Calculated properties

Meep, on r²SCAN predicts that orthorhombic B2LaOs2 (Fddd, No. 70) has a WGP ER (λ = 365 nm) of 36.2 dB and a transmittance of the wire-grid polariser at a wavelength of 365 nm of 63 %.

Meep, on r²SCAN with the gap of HSE06 gives marcasite-type RuTe2 (Pnnm) a WGP ER (λ = 365 nm) of 53.1 dB and a transmittance of the wire-grid polariser at a wavelength of 365 nm of 55 %.

Meep, on r²SCAN gives tetragonal Nb8O7Tc4V2 (P4/mmm, No. 123) a WGP ER (λ = 365 nm) of 37.0 dB and a transmittance of the wire-grid polariser at a wavelength of 365 nm of 65 %.

Meep, on r²SCAN+rVV10 with the gap of HSE06 gives tetragonal AgCuLi4Sb2 (I-42d, No. 122) a WGP ER (λ = 365 nm) of 55.1 dB and a transmittance of the wire-grid polariser at a wavelength of 365 nm of 58 %.

Meep, on r²SCAN predicts that cubic Re4Ta3Ti (Im-3m, No. 229) has a WGP ER (λ = 365 nm) of 51.4 dB and a transmittance of the wire-grid polariser at a wavelength of 365 nm of 59 %.

Meep, on r²SCAN gives hexagonal Ge3Zr5 (P63/mcm, No. 193) a WGP ER (λ = 365 nm) of 26.2 dB and a transmittance of the wire-grid polariser at a wavelength of 365 nm of 65 %.

Meep, on r²SCAN+rVV10 with the gap of HSE06 predicts that Ge3Se2S (Pnma) has a WGP ER (λ = 365 nm) of 36.0 dB and a transmittance of the wire-grid polariser at a wavelength of 365 nm of 60 %.

Meep, on r²SCAN gives triclinic MnNi3O7 (P-1, No. 2) (gap: HSE06, wavelength: 365, period: 100, width: 30, height: 150) a WGP ER (λ = 365 nm) of 23.3 dB and a transmittance of the wire-grid polariser at a wavelength of 365 nm of 66 %.

Meep, on r²SCAN+U gives Nb4VO5 (R-3m) (gap: HSE06, wavelength: 365, period: 100, width: 30, height: 150) a WGP ER (λ = 365 nm) of 21.6 dB and a transmittance of the wire-grid polariser at a wavelength of 365 nm of 64 %.

Meep, on r²SCAN predicts that Bi2SnS4 (Pnma) (gap: own, wavelength: 365, period: 100, width: 30, height: 150) has a WGP ER (λ = 365 nm) of 49.1 dB and a transmittance of the wire-grid polariser at a wavelength of 365 nm of 60 %.

Meep, on r²SCAN+rVV10 gives orthorhombic La2Te5 (Cmcm, No. 63) a WGP ER (λ = 365 nm) of 22.0 dB and a transmittance of the wire-grid polariser at a wavelength of 365 nm of 68 %.

Meep, on r²SCAN gives TiWSi4 (P6422) a WGP ER (λ = 365 nm) of 55.7 dB and a transmittance of the wire-grid polariser at a wavelength of 365 nm of 59 %.

Meep, on r²SCAN gives hexagonal InRe5Y3 (P63/mmc, No. 194) a WGP ER (λ = 365 nm) of 29.6 dB and a transmittance of the wire-grid polariser at a wavelength of 365 nm of 66 %.

Meep, on r²SCAN gives monoclinic GeSi5TaW2 (C2, No. 5) (remark: a lower bound) a WGP ER (λ = 365 nm) of 67.6 dB.

Meep, on r²SCAN with the gap of HSE06 predicts that trigonal Cu2Pb4Se5 (P-3m1, No. 164) has a WGP ER (λ = 365 nm) of 48.5 dB and a transmittance of the wire-grid polariser at a wavelength of 365 nm of 60 %.

Meep, on r²SCAN+rVV10 with the gap of HSE06 gives tetragonal CdSb2Si (I-42d, No. 122) a WGP ER (λ = 365 nm) of 47.5 dB and a transmittance of the wire-grid polariser at a wavelength of 365 nm of 60 %.